Crystal	Space group	System	Theory	Result
Pt₂HfSi	Cmcm	(001)-oriented surface, HfSi-terminated, with Pt beneath	r²SCAN	E_vac − EF 4.18 eV
Cu₇Ge	Fm3̄m	(110)-oriented surface, Cu₃Ge-terminated, with 4 Cu beneath	r²SCAN	E_vac − EF 4.46 eV
bixbyite In₂O₃	-	interstitial Be diffusion, doubly positive	r²SCAN	3D migration barrier 1.65 eV
BeO	P63mc	Pd migration by the interstitial mechanism, wurtzite, charge 0	HSE	E_mig within the (0 0 1) plane 0.56 eV